Simulation summary

Calculations on MgNiSi2 [P2_1/m, #11] with r2SCAN yield a bulk modulus of 114 GPa.